DFT results

Compound & Space group & Theory & Remark & Energy of mixing from KScSe2 and NaScSe2 in the R3m structure [meV/atom] \\
\hline
KNa$_{2}$Sc$_{3}$Se$_{6}$ & Cm & vdW-DF3-opt2 & doubtful: it includes the strain energy of another functional's geometry & 10.70 \\